Simulation summary

Compound & Symmetry & System & Method & Remark & Result \\
\hline
HfI3 & P63/mcm & - & r2SCAN+rVV10//rev-vdW-DF2 & not checked against measurements; has imaginary modes & harmonic-phonon reaction free energy for formation from solid Hf and I2 gas (200 °C, 1 bar) -1.003 eV/atom; harmonic-phonon reaction free energy for formation from solid Hf and I2 gas (300 °C, 1 bar) -0.945 eV/atom; harmonic-phonon reaction free energy for formation from solid Hf and I2 gas (400 °C, 1 bar) -0.888 eV/atom \\
clean (110) facet of W & - & reaction HfCp2Me2 → Hf(C5H5)2Me* + Me* (HfCp2Me2 = bis(cyclopentadienyl)dimethylhafnium) at a full inhibitor layer of ethanol (bound by EtOH → C2H5O* + ½ H2; 6.7 per nm²), 1.48 nm² cell, gas at 10 Pa & transition-state theory on r2SCAN+rVV10 & not checked against measurements; its electronic state is in doubt; the inhibitors move aside, over an unknown barrier; with estimated vibrations & base-10 logarithm of the Arrhenius A factor for reaction from the adsorbed precursor state in s⁻¹ at 250 °C 10.0; log10 of the rate constant from the adsorbed state in s⁻¹ at 250 °C -22.0 \\
bare TiN(100) & - & H2O adsorbed on a full inhibitor layer of butanethiol (bound by BuSH → C4H9S* + ½ H2; 5.6 per nm²), 1.78 nm² cell, gas at 10 Pa & transition-state theory on r2SCAN+rVV10 & this method missed its lab check on layers' densities and losses; includes a rearrangement of the surface & log10(equilibrium coverage) of the molecularly adsorbed species at 250 °C, as a fraction of sites and with reactions neglected -5.2 \\
clean (110) facet of Mo & - & reaction [O]* + MoO2(acac)2 → acac* + [O]MoO2(acac) (MoO2(acac)2 = bis(acetylacetonato)dioxomolybdenum) at a full inhibitor layer of acetic acid (bound by AcOH → C2H3O* + O* + ½ H2; 3.9 per nm²), 1.54 nm² cell, gas at 10 Pa & transition-state theory on r2SCAN+rVV10 & not checked against measurements; no saddle was found; the products lie above the transition state; with estimated vibrations & log10 of the net turnover frequency in s⁻¹ at 150 °C, neglecting competing reactions -51.2; log10 of the net turnover frequency in s⁻¹ at 250 °C, neglecting competing reactions -37.4; log10 of the net turnover frequency in s⁻¹ at 350 °C, neglecting competing reactions -28.0 \\